Calculated properties

- Co-Ni-Al compound CoNiAl2 (Pmm2, #25), -0.5% uniaxial strain parallel to [001]: PBE longest distance from Al to its first shell of neighbours 2.791 Å, mean transverse strain 0.144 %
- InAlGa2S6 (indium aluminum gallium sulfide) (Cm, #8), -0.75% uniaxial strain parallel to [010]: PBEsol longest distance from Al to its first shell of neighbours 2.564 Å, mean transverse strain 0.218 %
- ordered In0.5Al1.5O3 (Cm, #8), -2.25% (100) biaxial strain: PBEsol longest distance from Al to its first shell of neighbours 2.032 Å, strain normal to the (100) plane 2.678 %
- InAl2N3 (indium aluminum nitride) (Cm, #8), -1.6% (100) biaxial strain: PBE longest distance from Al to its first shell of neighbours 1.977 Å, strain normal to the (100) plane 1.248 %
- Ru-Co-Al compound Ru3Co2Al5 (P2/m, #10), +1% uniaxial strain parallel to [100]: PBE longest distance from Al to its first shell of neighbours 3.050 Å, mean transverse strain -0.275 %
- In2GaAlSb4 (indium gallium aluminum antimonide) (Cm, #8), +3% (001) biaxial strain: PBE longest distance from Al to its first shell of neighbours 2.767 Å, strain normal to the (001) plane -2.354 %
- GaAl2 (C2/c), at 16 GPa: PBEsol longest distance from Al to its first shell of neighbours 2.753 Å, change in volume -14.01 %
- Nb-Ru-Al compound Nb3Ru2Al7 (Fmmm, #69), -1% (100) biaxial strain: r2SCAN longest distance from Al to its first shell of neighbours 2.829 Å, strain normal to the (100) plane 0.674 %
- η2-AlCu (C2/m, #12), +0.8% (100) biaxial strain: PBE longest distance from Al to its first shell of neighbours 3.097 Å, strain normal to the (100) plane -0.480 %
- Cu3Al5 (Pm), -1.2% biaxial strain in the (001) plane: PBE longest distance from Al to its first shell of neighbours 2.981 Å, strain normal to the (001) plane 1.254 %
- InAl3P2As2 (Pmm2, #25), at a pressure of 1 GPa: r2SCAN longest distance from Al to its first shell of neighbours 2.446 Å, change in volume -1.241 %
- Ag-Cu-Al compound Ag2Cu2Al (Immm, #71): r2SCAN longest distance from Al to its first shell of neighbours 2.885 Å
- InGa2AlP4 (indium gallium aluminum phosphide) (Amm2, #38), -1% (100) biaxial strain: PBEsol longest distance from Al to its first shell of neighbours 2.401 Å, strain normal to the (100) plane 0.649 %
- Co-Cu-Al compound CoCu3Al5 (P2/m, #10), at a pressure of 2 GPa: PBEsol longest distance from Al to its first shell of neighbours 2.918 Å, change in volume -1.822 %
- ordered Ga0.5Al0.5Sb (Cm, #8): PBE (remark: doubtful) longest distance from Al to its first shell of neighbours 2.901 Å
- ScAl3O6 (scandium aluminum oxide) (Cm, #8), +1.2% (100) biaxial strain: r2SCAN longest distance from Al to its first shell of neighbours 2.071 Å, strain normal to the (100) plane -1.234 %
- Nb-Ru-Cu-Al compound NbRuCuAl (Pmmm, #47): r2SCAN longest distance from Al to its first shell of neighbours 2.691 Å
- manganese aluminium boride MAB phase (Cmmm, #65), -0.5% uniaxial strain parallel to [100]: PBE longest distance from Al to its first shell of neighbours 2.285 Å, mean transverse strain 0.175 %
- ordered Sc0.6Al0.4N (C2/m, #12), +0.75% uniaxial strain parallel to [100]: PBEsol longest distance from Al to its first shell of neighbours 2.222 Å, mean transverse strain -0.138 %
- GaAl5P6 (gallium aluminum phosphide) (Cm, #8), -2.4% uniaxial strain parallel to [010]: PBEsol longest distance from Al to its first shell of neighbours 2.370 Å, mean transverse strain 0.614 %
- Ni2AlAs (nickel aluminum arsenide) (Pmc2_1, #26): PBEsol longest distance from Al to its first shell of neighbours 2.508 Å
- Al2In2BiAs2Sb (Pmm2, #25), -3% uniaxial strain parallel to [010]: PBE longest distance from Al to its first shell of neighbours 2.739 Å, mean transverse strain 0.839 %
- Y6InAlN8 (yttrium indium aluminum nitride) (C2/m, #12), +0.75% uniaxial strain parallel to [100]: PBEsol longest distance from Al to its first shell of neighbours 2.260 Å, mean transverse strain -0.157 %
- Al2B2N3P (Pmm2, #25): rev-vdW-DF2 longest distance from Al to its first shell of neighbours 1.950 Å